First-principles data

Q: What does r²SCAN give for Cu<sub>3</sub>Ti<sub>2</sub>TaO<sub>8</sub> in C2?
A: The incompressibility is 118 GPa.

Task: estimate the r²SCAN result for SrV<sub>2</sub>O<sub>4</sub>Se<sub>2</sub> in P-1.
Answer: mean atomic volume 17 Å³/atom

Task: estimate the r²SCAN result for Ti<sub>4</sub>NbMoAl<sub>2</sub> in Amm2.
Answer: calculated bandgap energy 0.0 eV

Q: What does r2SCAN+U give for Ba2MoO4 in Immm (remark: the magnetic order is undecided)?
A: The maximum on-site magnetic moment is 1.08 μB, the saturation magnetization is 0.00 T and the absolute spin polarisation at the Fermi level is 0.00 %.

Q: What does r2SCAN+rVV10 give for AlGeSe in P-3m1?
A: The volumetric mass density is 4.09 g cm⁻³ and the crystal binding energy relative to isolated atoms is 4.08 eV/atom.

Q: What does r²SCAN give for AuGaSiO<sub>5</sub> in Pnma?
A: The enthalpy of formation is -1.8 eV/atom.

Q: What does r²SCAN give for SrZnSn<sub>5</sub> in C2/m?
A: The enthalpy of formation is -0.2 eV/atom.

Q: What does r2SCAN+DMFT at 600 K with a fixed double counting, paramagnetic give for KCu<sub>2</sub>Ni<sub>2</sub>S<sub>3</sub> in P4mm (double counting: fixed, bands: r2scan, kelvin: 600)?
A: The E<sub>g</sub> (DMFT, paramagnetic) is 0.0 eV, the DMFT mass enhancement 1/Z is 1.50, the linear specific-heat coefficient γ (DMFT, per f.u.) is 20.2 mJ/(mol K²), the maximum persistent local magnetic moment along one axis in the paramagnetic state (DMFT) is 0.20 μB and the maximum instantaneous local moment along a single axis (DMFT) is 1.02 μB.